transition-state theory on optB88-vdW//r2SCAN+rVV10 (no better than guessing on published processes) predicts that the initial uptake of bis(ethylcyclopentadienyl)ruthenium after the inhibitor CF3COOH (100 Pa; a full layer wherever it stays) on bare Ru(0001) vs. amorphous Si3N4 (4.3 nm⁻² NH2, 4.3 nm⁻² NH) (at 10 Pa precursor) (remark: r2SCAN+rVV10 missed its lab check on sticking probabilities; first steps on ideal surfaces, not a film's selectivity; one patch of a glass that a learned potential made; the slab has a lower form; this approach missed its lab check on selectivity; uptake on Si3N4 may be too high) has a lg of the substrate-to-substrate uptake rate ratio, Ru(0001) divided by Si3N4, T = 150 °C of -7.3.